Calculated properties

free-standing (101) slab of tetragonal (P42/nmc) HfO2 with 5 cation layers, top and bottom surfaces each with 3 HCl added per 45 Å², Miller indices of the 3.6 × 3.6 × 5.2 Å cell by r2SCAN+rVV10 (remark: not checked against measurements) => bulk energy of the parent phase with respect to monoclinic P21/c bulk 127.8 meV per cation
adsorbed CH3CH2CH2C on Ir(111) by optB88-vdW//rev-vdW-DF2 (remark: the same calculation in rev-vdW-DF2 missed its lab check) => formation energy referenced to gas-phase CH4 and H2 1.80 eV